Calculated properties

amorphous InGaZnO4, Zn atom (bonded to 5 O; to 4 O without the defect; 3.71 Å from the defect) at an O vacancy holding one H (charge -1; as H on metal; the missing O was bonded to 1 In and 2 Ga; nearest metals Ga at 1.5 Å, Zn at 1.6 Å, Zn at 2.3 Å, Ga at 2.5 Å and Ga at 3.0 Å)
functional: HSE06 on r2SCAN geometries
remark: such values missed their lab check; a learned potential made the glass; metals trap two of the electrons, and in HSE06 such forms are almost never as stable as charge +1
⁶⁷Zn quadrupolar coupling constant C_Q: 21.9 MHz